Computed values

[DFT (r2SCAN)] PtMgTeO6 in P-31c, trigonal, evaluated at temperature T = 600 K: median v_g of heat-carrying phonons along the direction of lowest κ = 1.8 km/s, κ-weighted median phonon lifetime for transport along the least conductive direction = 6.7 ps
[DFT (r2SCAN)] CuGaGeTe4 in I-4 (remark: signs depend on the cell's orientation): nonlinear optical coefficient d14 = -317 pm/V, nonlinear optical coefficient d31 = -98.7 pm/V
[DFT (r2SCAN)] rhombohedral tricalcium silicate (remark: signs depend on the cell's orientation): r13^el = -0.09 pm/V, r51^el = -0.09 pm/V, r33^el = 0.16 pm/V, r22^el = 0.11 pm/V
[r2SCAN+SOC] Ca2SrTe3 in P-3m1, trigonal: 900 K intrinsic carrier concentration = 1.9e+15 cm^-3
[DFT (r2SCAN)] Na2Er2B2TeO10 in P21/c, at 300 K: κ_L = 3.5 W/m·K, κ_L (isotopically pure) = 3.5 W/m·K, lattice thermal conductivity κ_L for 100 nm grains = 2.5 W/m·K, phononic thermal diffusivity = 1.4 mm²/s, C_V/V = 2.46 MJ/(m³ K), anharmonic phonon line width in % of frequency (heat-capacity-weighted average) = 2.4
[DFT (r2SCAN)] stillwellite-type strontium borophosphate: single-axis rms displacement u_rms (Sr, 0 K) = 0.041 angstrom, single-axis rms displacement u_rms (B, 0 K) = 0.052 angstrom, single-axis rms displacement u_rms (P, 0 K) = 0.040 angstrom, single-axis rms displacement u_rms (O, 0 K) = 0.058 angstrom
[DFT (r2SCAN)] K2ZnF4 in I4/mmm, at 300 K: 50% thermal conductivity accumulation frequency at 100 nm grain size = 72 cm-1, 90% thermal conductivity accumulation frequency at 100 nm grain size = 268 cm-1
[HSE06+SOC] scandium(III) telluride in P2_1/m, monoclinic, holes: Seebeck coefficient at 300 K and a carrier concentration of 1e+18 cm⁻³ = 397 uV/K, Seebeck coefficient at 300 K and a carrier concentration of 1e+19 cm⁻³ = 217 uV/K, Seebeck coefficient at 300 K and a carrier concentration of 1e+20 cm⁻³ = 74 uV/K
[r2SCAN+SOC] barium hexathiohypodiphosphate in P2_1/c, monoclinic, mobile electrons: Seebeck coefficient at 900 K and a carrier concentration of 1e+18 cm⁻³ = -751 uV/K, Seebeck coefficient at 900 K and a carrier concentration of 1e+19 cm⁻³ = -553 uV/K, Seebeck coefficient at 900 K and a carrier concentration of 1e+20 cm⁻³ = -354 uV/K, Seebeck coefficient at 900 K and a carrier concentration of 1e+21 cm⁻³ = -158 uV/K
[r2SCAN+rVV10] chalcopyrite-ordered GaSb0.5As0.5: elastic compliance sum S11 + S12 at 0 K = 9.44 1/TPa, elastic compliance constant s13 at T = 0 K = -4.21 1/TPa, elastic compliance constant s33 at T = 0 K = 13.7 1/TPa
[DFT (r2SCAN)] ZnSr2O3 in Immm, orthorhombic (remark: has imaginary modes): ion-clamped dielectric constant = 4.03, refr. index = 2.01, optical birefringence = 0.128, reflectance in the transparent region below the gap = 0.112, electronic polarizability α_e = 10.7 Å³ per formula unit, maximum polar LO phonon wavenumber = 593 cm-1
[DFT (r2SCAN)] hexagonal perovskite Nb4Ba5O15: a-axis thermal pressure coefficient at 300 K = 4.8 MPa/K, temperature derivative of thermal pressure in the b direction at 300 K = 4.8 MPa/K, compressive thermal stress along c per unit temperature rise in a fixed cell at 300 K = 4.2 MPa/K